DFT results

According to SCAN0, ordered SnS0.2Se0.6Te0.2 (#160) (remark: doubtful) has a calculated lowest direct band-gap energy E_dir of 0.944 eV.
According to optB88-vdW, SnPt5 (#2) has a mean atomic volume of 16.7 A^3/atom.
According to r2SCAN, AgTi3 (#223) (-1% (001) biaxial strain) has a ρ_calc of 6.321 g/cm^3, a mean NN distance of 2.613 Å, a shortest center-to-vertex distance in the Ti coordination polyhedron of 2.520 Å, a longest Ti bond length in the first coordination shell of 3.142 Å and an out-of-plane strain ε_⊥ for the (001) orientation of 0.714 %.
According to PBEsol, ordered Mg0.2Zn0.8S0.2Se0.8 (#160) has a direction-averaged hole mass m_h (harmonic mean) of 0.311 m0, a shear modulus (VRH average) of 24.94 GPa, a Hill Young's modulus E_H of 66.07 GPa, a stiffness matrix element C11 of 103.3 GPa and a stiffness matrix element C12 of 44.64 GPa.